Simulation summary

clean Cu(111), reaction C2H3O2* → C2H3O* + O* at a full inhibitor layer of acetic acid (bound by AcOH → C2H3O2* + ½ H2; 6.7 per nm²), surface cell area 1.48 nm² | transition-state theory on r2SCAN+rVV10 (remark: this method missed its lab check on layers' densities and losses) | log10(A/s⁻¹) for the forward reaction at 250 °C: 13.2 | 250 °C rate constant in the forward direction, as log10(k/s⁻¹): -8.8
a-SiO2 with a surface OH coverage of 4.1 per nm², reaction C4H10O3P* + H* → C4H10 + HO3P* at a full inhibitor layer of butylphosphonic acid (bound by BuPO3H2 + OH* → PC4H10O3* + H2O; 3.4 per nm²), surface cell area 1.45 nm² | transition-state theory on r2SCAN+rVV10 (remark: this method missed its lab check on layers' densities and losses; one patch of a glass that a learned potential made; the slab has a lower form; with estimated vibrations) | log10(A/s⁻¹) for the forward reaction at 250 °C: 12.8 | 250 °C rate constant in the forward direction, as log10(k/s⁻¹): -18.8
amorphous Al2O3 with 7.2 OH per nm², reaction C8H17S* → C8H16 + SH* at a full inhibitor layer of 1-octanethiol (bound by OctSH + OH* → C8H17S* + H2O; 4.5 per nm²), 1.11 nm² cell | transition-state theory on r2SCAN+rVV10 (remark: this method missed its lab check on layers' densities and losses; one patch of a glass that a learned potential made; the slab has a lower form; with estimated vibrations) | log10(A/s⁻¹) for the forward reaction at 250 °C: 13.7 | 250 °C rate constant in the forward direction, as log10(k/s⁻¹): -7.1
bare TiN(100), reaction CHO2* → CHO* + O* at a full inhibitor layer of HCOOH (bound by HCOOH → CHO2* + ½ H2; 5.6 per nm²), 1.78 nm² cell | transition-state theory on r2SCAN+rVV10 (remark: this method missed its lab check on layers' densities and losses; with estimated vibrations) | log10(A/s⁻¹) for the forward reaction at 250 °C: 13.1 | 250 °C rate constant in the forward direction, as log10(k/s⁻¹): -9.6